With r2SCAN+rVV10, we obtain for the band of the symmetric N-C stretch of CH3 bonded to N (5 modes per cell) at the reacting site after the step Ta(NMe2)5 → Ta(NMe2)4* + NMe2* on bare Ru(0001) (1.0 nm² cell) (remark: such values missed their lab check in r2SCAN+rVV10; the product may have lower forms) a harmonic freq. (intensity-weighted avg.) of 966 cm⁻¹ and a harmonic frequency with H replaced by D of 846 cm⁻¹. With PBEsol on rescaled r2SCAN geometries, we obtain for cleavage on the (100) plane of LiF in Fm-3m (cut between atomic planes 1.99 Å apart, with Li and F outermost on both sides) (remark: not checked against measurements; may be a few % off, from the grid) a critical stress σc for rigid cleavage, estimated at the r²SCAN peak-stress opening of 7.30 GPa. With r2SCAN+rVV10, we obtain for the band of the C-H stretch of CH2 bonded to C and two Rh (the lower in wavenumber of 2 such; one mode per cell) at the reacting site before the step Et* + H* → C2H6 (earlier: C2H6 dissociates at a bond to H) on clean Rh(111) surface (cell covering 1.0 square nanometres) an average bond length for the stretching mode of 1.164 angstrom and a longitudinal Cartesian force constant between the bonded atoms of 15.4 eV/Å². Calculations on an ordered monolayer of the phosphonic acid C6H6F9O3P (R-PO(OH)2 → RPO3H* + ½ H2, R = 1H,1H,2H,2H-perfluorohexyl) on bare Cu(100) surface with rev-vdW-DF2 (remark: not checked against measurements; a small difference, which magnifies errors) yield a ΔE_rxn per additional molecule for a coverage change from 2.25 to 2.63 nm⁻² (exothermic if negative) of -2.3 eV and a ΔE_rxn per additional molecule for a coverage change from 2.63 to 3.16 nm⁻² (exothermic if negative) of -1.8 eV. Calculations on a Ga atom (bonded to 5 O; 3.01 Å from the defect) at an O vacancy holding two H (charge 0; as two H on metals; the missing O was bonded to 3 Ga and 1 Zn; nearest metals Ga at 1.7 Å, Ga at 2.0 Å, Ga at 2.4 Å, Zn at 2.7 Å and Ga at 3.5 Å) in amorphous multicomponent oxide with In, Ga and Zn cations in a mole ratio of 1:4:1 with HSE06 on r2SCAN geometries (remark: such values missed their lab check; a learned potential made the glass) yield a ⁷¹Ga quadrupole coupling C_Q (eQV_zz/h) of 12.7 MHz. Calculations on the band of the symmetric Ru-C stretch of CH bonded to two C and Ru (mixed with the motion of the slab's own bonds; one mode per cell) at the reacting site after the step Si-H* + Ru(EtCp)(dmpd) → Si-Ru(EtCp)* + Hdmpd (dmpd = 2,4-dimethylpentadienyl) on dimerized Si(100) slab (2×1 reconstruction, one terminal H per dimer atom) (cell covering 1.2 square nanometres) with rev-vdW-DF2 (remark: not checked against measurements; the product may have lower forms; less sure, as it couples to atoms that were held) yield a per-cell infrared absorption intensity for light polarized normal to the surface of 2.3 km/mol. Calculations on the reaction Ni(CO)4* → Ni(CO)3* + CO* on Al/Ni-terminated NiAl(110) precovered with 5.3 CH3 per nm² (0.94 nm² cell) with harmonic transition-state theory on r2SCAN+rVV10//rev-vdW-DF2 (remark: the same calculation in rev-vdW-DF2 missed its lab check on clean surfaces' barriers; any barrier to entering the layer is left out; may be too fast, as any rise to the separated fragments isn't counted) yield a log10 of the probability of reaction per impinging gas molecule at 300 °C, provided the layer does not block it of 0.0. Calculations on an In atom (bonded to 6 O; 3.80 Å from the defect) at an O vacancy with one H 3.2 Å away (charge -1; as H on metal; the missing O was bonded to 1 In, 1 Ga and 1 Zn; the metals nearest to the vacant site are In at 1.7 Å, In at 2.0 Å, In at 2.3 Å, Zn at 2.3 Å and Zn at 3.7 Å) in amorphous multicomponent oxide with In, Ga and Zn cations in a mole ratio of 5:1:6 with r2SCAN meta-GGA (remark: not checked against measurements; a learned potential made the glass; the structure isn't a minimum in HSE06; metals trap two of the electrons, and in HSE06 such forms are almost never as stable as charge +1; without the cell's charged background, about 0.2 eV higher per unit of positive charge; with the core hole its sign may differ) yield an In 1s binding energy shift without final-state effects, relative to the In average in the defect-free film of -0.32 eV and an initial-state ΔBE(In 1s) vs. the same atom without the defect of 0.03 eV. With transition-state theory with Eckart tunneling on ωB97M-V//ωB97X-D3(BJ), we obtain for the gas-phase oxidative addition Co(CO)3 + CH4 → CoH(CH3)(CO)3 (remark: this method missed its lab check on rates; may be far slower at low pressure) a log₁₀ of the rate coefficient in cm³ molecule⁻¹ s⁻¹ at 100 °C in the high-pressure limit of -24.7, a log₁₀ of the rate coefficient in cm³ molecule⁻¹ s⁻¹ at 200 °C in the high-pressure limit of -22.0, a log₁₀ of the rate coefficient in cm³ molecule⁻¹ s⁻¹ at 300 °C in the high-pressure limit of -20.3 and a log₁₀ of the rate coefficient in cm³ molecule⁻¹ s⁻¹ at 400 °C in the high-pressure limit of -19.0. Calculations on the gas-phase dissociative ionization e⁻ + Zr(GeH3)(NMe2)3 → Zr(GeH3)(NMe2)2 + NMe2⁺ (rearranged) + 2 e⁻ with ωB97M-V//ωB97X-D3(BJ) (remark: not checked against measurements) yield a thermochemical onset at 0 K of 9.80 eV. Calculations on Pb on Cd's site in zinc-blende CdTe in F-43m (net spin 1 μB at charge +1 and 0 μB at charge 0) with r2SCAN meta-GGA (remark: this method missed its lab check) yield a donor level (+1/0) above Ev of 0.26 eV and a donor level (+1/0) below Ec of 0.92 eV. With optB88-vdW//rev-vdW-DF2, we obtain for COOH on (CH3)3CN-precovered Mo(110) (1.7 (CH3)3CN/nm²) (1.75 nm² of surface per periodic cell) (remark: the same calculation in rev-vdW-DF2 missed its lab check on clean surfaces) a formation energy taking H2O(g), CH4(g) and H2(g) as reference states of 0.39 eV.